Cs4RbAuO2Se (P4/mmm) by DFT-PBEsol -> shear modulus (Hill average) 8.67 GPa, Young's modulus (Hill average) 22.99 GPa, elastic constant C11 38.80 GPa, elastic constant C12 8.78 GPa, elastic constant C13 12.89 GPa
Y3Co2Pb3 (C2/m) by MACE-MPA-0 (machine-learned potential) -> shear modulus (Hill average) 21.51 GPa, Young's modulus (Hill average) 58.07 GPa, Poisson's ratio (Hill average) 0.350, longitudinal speed of sound in a polycrystal 3.263 km/s, transverse speed of sound in a polycrystal 1.568 km/s, elastic Debye temperature 182.3 K
VPd6In (P4/mmm) by DFT-HSE06 (remark: doubtful) -> shear modulus (Hill average) 51.45 GPa, Young's modulus (Hill average) 139.0 GPa, elastic constant C11 189.2 GPa, elastic constant C12 127.8 GPa, elastic constant C13 143.3 GPa, elastic constant C33 197.9 GPa
Zr4FeNiSb2 (Pm) by MACE-MPA-0 (machine-learned potential) -> shear modulus (Hill average) 45.40 GPa, Young's modulus (Hill average) 119.9 GPa, Poisson's ratio (Hill average) 0.321, longitudinal speed of sound in a polycrystal 4.750 km/s, transverse speed of sound in a polycrystal 2.442 km/s, elastic Debye temperature 301.4 K
La3Cu4Sn4 (I-43m) by PET-OMat-S (machine-learned potential) -> shear modulus (Hill average) 16.28 GPa, Young's modulus (Hill average) 45.26 GPa, elastic constant C11 95.59 GPa, elastic constant C12 55.29 GPa, elastic constant C44 14.11 GPa, Poisson's ratio (Hill average) 0.390
W (Pm-3n) by GFN1-xTB (tight binding) -> shear modulus (Hill average) 84.49 GPa, Young's modulus (Hill average) 229.9 GPa, elastic constant C11 638.4 GPa, elastic constant C12 92.26 GPa, elastic constant C44 27.65 GPa, Poisson's ratio (Hill average) 0.360; vs experimental value: W (Im-3m): shear modulus = 160.6 GPa (293 K), Poisson's ratio = 0.28 (bulk); W (bcc, Im-3m): Young's modulus = 407 GPa (293 K)
Rb2MgHgF6 (Fm-3m) by vdW-DF-cx -> shear modulus (Hill average) 26.11 GPa, Young's modulus (Hill average) 68.33 GPa, elastic constant C11 111.6 GPa, elastic constant C12 33.52 GPa, elastic constant C44 19.83 GPa
MgGeTeO6 (P312), cell parameters taken from CdGeTeO6 by DFT-PBEsol -> shear modulus (Hill average) 45.00 GPa, Young's modulus (Hill average) 113.2 GPa, elastic constant C11 235.0 GPa, elastic constant C12 88.84 GPa, elastic constant C13 13.58 GPa
NaCaYF6 (P3) by PET-MAD-S 1.6 (machine-learned potential) -> shear modulus (Hill average) 48.95 GPa, Young's modulus (Hill average) 123.9 GPa, elastic constant C11 145.6 GPa, elastic constant C12 52.80 GPa, elastic constant C13 59.55 GPa, elastic constant C33 158.8 GPa
K2NbVS4 (P-6m2) by DFT-PBEsol -> shear modulus (Hill average) 50.22 GPa, Young's modulus (Hill average) 123.7 GPa, elastic constant C11 143.2 GPa, elastic constant C12 48.91 GPa, elastic constant C13 33.74 GPa
KAg2PSe4 (I222) by SevenNet-l3i5 (machine-learned potential) -> shear modulus (Hill average) 7.56 GPa, Young's modulus (Hill average) 20.10 GPa, Poisson's ratio (Hill average) 0.329, longitudinal speed of sound in a polycrystal 2.542 km/s, transverse speed of sound in a polycrystal 1.282 km/s, elastic Debye temperature 142.4 K
CsAsCl6 (F-43m) by DFT-r2SCAN -> shear modulus (Hill average) 2.42 GPa, Young's modulus (Hill average) 6.44 GPa, elastic constant C11 8.04 GPa, elastic constant C12 5.35 GPa, elastic constant C44 3.60 GPa